Computed values

crystal	space group	system	functional	remark	ionization potential [eV]
rhombohedral InTe	R3m, no. 160	nanosheet, number of layers: 3	HSE06	doubtful	5.2